r2SCAN+rVV10 predicts that the etch step (*Ge)GeH2(OH) + HF(g) → *GeH + GeH2F(OH)(g) (HF breaking the last Ge-Ge back bond) on H-covered Ge(111) with one adatom bound to each topmost Ge (in-plane cell area of 1.25 nm²) has a ZPE correction to Ea (adsorbed state → TS) of -0.15 eV, a zero-point energy correction to the TS energy with respect to the isolated reactants of -0.07 eV, a zero-point vibrational energy (ZPVE) correction to the pre-reaction adsorption energy of 0.08 eV and a zero-point energy correction to the reaction energy from separated reactants to separated products of -0.01 eV.
r2SCAN+rVV10 predicts that the etch step H2O2(g) → H2O (near the surface, with no covalent bond to it) + O (on the site's own Ge and its neighbour Si), with the surface's Ge-Si (the named bond) parted (the first reaction of H2O2 near the Ge-Si dimer bond of (*Si)2(*SiH)GeH) on Si0.5Ge0.5(100)-(2×1), with one H on each dimer atom (near the site: one Si atom starts bonded to H at 1.49, Ge at 2.38, Ge at 2.39, Ge at 2.44 Å, 1.22 nm² cell) (remark: one random arrangement of the alloy) has a ΔZPE of activation from the adsorbed state of -0.05 eV, a ZPE correction to the transition-state energy (vs. separated reactants) of -0.01 eV, a ΔZPE_ads (before reaction) of 0.03 eV and a zero-point vibrational energy correction to the reaction energy, separated reactants to product of 0.04 eV.
r2SCAN+rVV10 predicts that the etch step CF4(g) → CF2 (on 1 N) + 2 F (each on 1 Si), with the surface's Si-N formed (CF4 breaking its C-F bond) on Si3N4(0001) (β phase, bare surface) (cell area 1.50 nm²) (remark: the surface is metastable, as it has a lower form) has a ΔZPE of activation from the adsorbed state of -0.06 eV, a ZPE correction to the transition-state energy (vs. separated reactants) of -0.03 eV, a ΔZPE_ads (before reaction) of 0.03 eV and a zero-point vibrational energy correction to the reaction energy, separated reactants to product of 0.04 eV.
r2SCAN+rVV10 predicts that the reaction O-Sn(tBu)(NMe2)2* + H2O → O-Sn(tBu)(NMe2)(OH)* + HNMe2 (co-reactant's ligand exchange; following O-H* + Sn(tBu)(NMe2)3 → O-Sn(tBu)(NMe2)2* + HNMe2; the grafted Sn is bonded to one O of the surface) on α-cristobalite SiO2(101) with a single-silanol surface concentration of 4.9 × 10¹⁴ cm⁻² (simulation cell of area 1.63 nm²) has a ΔZPE (adsorbed reactants → transition state) of -0.02 eV, a ZPE correction to the TS energy (relative to separated reactants) of 0.07 eV, a ΔZPE of adsorption prior to reaction of 0.09 eV and a zero-point energy correction to the reaction energy (separated reactants to separated products) of 0.08 eV.
r2SCAN+rVV10 predicts that the etch step CH3Cl(g) → CH3 (on 1 O) + Cl (on 1 Al), with the surface's O-Al and O-Al formed (CH3Cl breaking its C-Cl bond) on α-Al2O3 (0001), clean surface (cell area 1.37 nm²) has a ΔZPE of activation from the adsorbed state of -0.02 eV, a ZPE correction to the transition-state energy (vs. separated reactants) of 0.03 eV, a ΔZPE_ads (before reaction) of 0.05 eV and a zero-point vibrational energy correction to the reaction energy, separated reactants to product of 0.09 eV.
r2SCAN+rVV10 gives the reaction NH3(g) + Cl* → NH2* + HCl(g) (exchange with a surface group; the molecule's H atom bonds to the surface group's Cl atom, and the rest of the molecule stays on the surface) at a surface In atom on InN (10-10) surface, otherwise clean (adjacent N-H group, surface supercell of 1.61 nm²) (remark: the saddle covers only part of the step; the saddle may be that of another motion) a zero-point vibrational energy (ZPVE) correction to the barrier height, measured from the adsorbed state of -0.06 eV and a ZPE correction to the transition state energy, referenced to the separated reactants of 0.06 eV.
r2SCAN+rVV10 gives the reaction O-H* + PCl3 → O-PCl2* + HCl (first ligand exchange) on hydroxylated monoclinic-phase HfO2(-111) at 2.3 terminal plus 2.3 bridging OH per nm² (simulation cell of area 1.31 nm²) (remark: the saddle covers only part of the step) a ΔZPE (adsorbed reactants → transition state) of 0.01 eV and a ZPE correction to the TS energy (relative to separated reactants) of 0.03 eV.
r2SCAN+rVV10 gives the reaction Si-H* + AlMe3 → Si-Me* + AlHMe2 (ligand's swap with surface hydrogen) on H-saturated Si(100)-2×1 (two H per dimer, one on each Si) (simulation cell of area 1.18 nm²) a ΔZPE (adsorbed reactants → transition state) of 0.04 eV, a ZPE correction to the TS energy (relative to separated reactants) of 0.08 eV, a ΔZPE of adsorption prior to reaction of 0.04 eV and a zero-point energy correction to the reaction energy (separated reactants to separated products) of -0.01 eV.
r2SCAN+rVV10 predicts that the ligand transfer F* + SOCl2 → Cl* + SOFCl, which hands Cl to a top Hf atom (originally bonded to 6 F) on amorphous-state HfF4 (cell area 1.39 nm²) (remark: one site of one small amorphous model) has a ΔZPE of activation from the adsorbed state of -0.01 eV, a ZPE correction to the transition-state energy (vs. separated reactants) of 0.02 eV, a ΔZPE_ads (before reaction) of 0.04 eV and a zero-point energy correction to the reaction energy, from separated reactants to separated products of 0.01 eV.